Computed values

With AMSET (on r2SCAN's bands), we obtain for ZnGa$_2$SnN$_4$ in Pc a μ$_e$ in the photovoltaic cell of 1890.3 cm² V⁻¹ s⁻¹ and a hole mobility (μ$_h$) of the cell's absorber of 60.1 cm² V⁻¹ s⁻¹.

With AMSET (on r2SCAN's bands), we obtain for monoclinic germanium monoarsenide a μ$_e$ in the photovoltaic cell of 2524.5 cm² V⁻¹ s⁻¹ and a hole mobility (μ$_h$) of the cell's absorber of 490.3 cm² V⁻¹ s⁻¹.

Calculations on LiGa$_2$SbSe$_2$ in I$\bar{4}$m2 (light: sun, lifetime: 1, gap: HSE06, bands: semilocal, shift: 0.8) with AMSET (on r2SCAN's bands) (remark: with an input set by hand) yield a μ$_e$ in the photovoltaic cell of 690.7 cm² V⁻¹ s⁻¹ and a hole mobility (μ$_h$) of the cell's absorber of 138.5 cm² V⁻¹ s⁻¹.

With AMSET (on r2SCAN's bands), we obtain for YCdAsO in P4/nmm (light: lamp, lifetime: 1, gap: HSE06, bands: semilocal, shift: 0.3) (remark: with an input set by hand) a μ$_e$ in the photovoltaic cell of 107.0 cm² V⁻¹ s⁻¹ and a hole mobility (μ$_h$) of the cell's absorber of 28.8 cm² V⁻¹ s⁻¹.